DFT results

model SiOCH: methylated a-SiO2, 2.8 Si-CH3 nm⁻², 1.4 OH nm⁻², H2 adsorbed on a full inhibitor layer of hexamethyldisilazane (bound by SiMe3(NHSiMe3) + H* → SiC3H9* + SiC3H11N; 0.7 per nm²), 1.45 nm² cell, gas at 10 Pa
functional: transition-state theory on optB88-vdW//r2SCAN+rVV10
remark: r2SCAN+rVV10 missed its lab check on layers' densities and losses; one patch of a glass that a learned potential made; the slab may have a lower form
log10 of the fractional coverage of physisorbed or chemisorbed intact molecules in equilibrium with the gas at 250 °C, not counting reactions: -7.4